Calculated properties

2H-InCuO2 in P63/mmc, hexagonal, (11-20) face, 4.9 Å film by DFT-LDA => surface energy 1.13 J/m²
LiSr2Ge3 in Pnnm, (010) surface, 5.9 Å film by r²SCAN (remark: doubtful: it includes the strain energy of another functional's geometry) => surface energy 0.41 J/m²
PdPtTe2 in C2/m, (001) surface, 20.3 Å film by GGA-PBEsol (remark: doubtful: it includes the strain energy of another functional's geometry) => surface energy 0.86 J/m²
Bi2PdPtY2 in R3m, rhombohedral, (11-20) face, 7.0 Å film by PET-MAD-S 1.6 (machine-learned potential) => surface energy 1.15 J/m²
wurtzite CdO in P63mc, (10-10) surface, 15.5 Å film by DFT-LDA => surface energy 0.96 J/m² [expt.: CdO (Fm-3m): mean surface energy = 0.5 J/m² (rough surface enthalpy from heat of dissolution of powder, heat of solution calorimetry)]
BiPdHf in I4mm, tetragonal, (1 1 0) face, 14.3 Å film by r2SCAN+SOC (remark: doubtful: it includes the strain energy of another functional's geometry) => surface energy 1.01 J/m²
Ga2Li3 in R-3m, rhombohedral, (0001) face, 18.4 Å film by PET-OMAD-S (machine-learned potential) => surface energy 1.77 J/m²
bcc V, (1 1 0) face, 6.3 Å film by r²SCAN => surface energy 2.68 J/m² [expt.: V (bcc, Im-3m): mean surface energy = 2.5 J/m²]